{"formula": "the reaction Mo(CH3C(CH2)(CH3)N)((CH3)3CN)(N(CH3)2)2* → Mo((CH3)3CN)(N(CH3)2)2* + CH3C(CH2)(CH3)N* on Si-terminated Mo3Si(110)", "xc": "rev-vdW-DF2", "remark": "this method puts whole depositions too far uphill", "reaction energy (each species adsorbed separately) [eV]": -0.39}